Be2Zn5S7 in #160, (0001) biaxial strain, ε = +1% by PET-MAD-S 1.6 (machine-learned potential) → energy relative to the unstrained cell 1.849 meV/atom, mean in-plane stress, positive in tension 1.611 GPa